compound; space group; functional; result
triclinic C15H15NO5; P-1; r²SCAN+rVV10; "electrons per atom (filled shells, C 2p) 2.6; band centre from the valence band top (filled shells, C 2p) -5.22 eV; electrons per atom (filled shells, H 1s) 0.7; band centre from the valence band top (filled shells, H 1s) -5.40 eV; electrons per atom (filled shells, O 2p) 4.4; band centre from the valence band top (filled shells, O 2p) -3.87 eV"
Sr2IrSi; Amm2; DFT-r2SCAN; "electrons per atom (filled shells, Ir 5d) 8.5; band centre from the Fermi level (filled shells, Ir 5d) -2.39 eV; electrons per atom (filled shells, Si 3p) 3.4; band centre from the Fermi level (filled shells, Si 3p) -2.72 eV"
monoclinic Zr2Pt2SnGe; Pm; DFT-r2SCAN; "electrons per atom (filled shells, Zr 4d) 2.9; band centre from the valence band top (filled shells, Zr 4d) -2.29 eV; electrons per atom (filled shells, Pt 5d) 8.8; band centre from the valence band top (filled shells, Pt 5d) -3.91 eV; electrons per atom (filled shells, Sn 5s) 1.4; band centre from the valence band top (filled shells, Sn 5s) -7.66 eV"
orthorhombic ZrPd6Zn5; Cmmm; DFT-r2SCAN; "electrons per atom (filled shells, Zr 4d) 3.1; band centre from the Fermi level (filled shells, Zr 4d) -3.29 eV; electrons per atom (filled shells, Pd 4d) 9.4; band centre from the Fermi level (filled shells, Pd 4d) -3.60 eV; electrons per atom (filled shells, Zn 3d) 10; band centre from the Fermi level (filled shells, Zn 3d) -7.59 eV"
tetragonal CaCe2Te4; I-42d; r²SCAN+rVV10; "electrons per atom (filled shells, Ce 5d) 1.9; electrons per atom (filled shells, Ce 4f) 1.2; band centre from the valence band top (filled shells, Ce 4f) -0.13 eV; electrons per atom (filled shells, Te 5s) 1.7; band centre from the valence band top (filled shells, Te 5s) -10.73 eV; electrons per atom (filled shells, Te 5p) 4.7"
trigonal LiYMo3O8; P3m1; r²SCAN+U; "electrons per atom (filled shells, Y 4d) 1.0; band centre from the valence band top (filled shells, Y 4d) -4.42 eV; electrons per atom (filled shells, Mo 4d) 3.7; band centre from the valence band top (filled shells, Mo 4d) -3.85 eV; electrons per atom (filled shells, O 2p) 5.0; band centre from the valence band top (filled shells, O 2p) -3.89 eV"
tetragonal Ta4Sb; I4/m; DFT-r2SCAN; "electrons per atom (filled shells, Ta 5d) 4.1; band centre from the Fermi level (filled shells, Ta 5d) -2.10 eV; electrons per atom (filled shells, Sb 5s) 1.4; band centre from the Fermi level (filled shells, Sb 5s) -10.83 eV; electrons per atom (filled shells, Sb 5p) 3.4; band centre from the Fermi level (filled shells, Sb 5p) -4.51 eV"
monoclinic Li2Fe2NpO6; C2/m; r²SCAN+U; "electrons per atom (filled shells, Fe 3d) 6.1; band centre from the valence band top (filled shells, Fe 3d) -3.62 eV; electrons per atom (filled shells, Np 6d) 1.7; band centre from the valence band top (filled shells, Np 6d) -5.11 eV; electrons per atom (filled shells, Np 5f) 3.6; band centre from the valence band top (filled shells, Np 5f) -2.77 eV"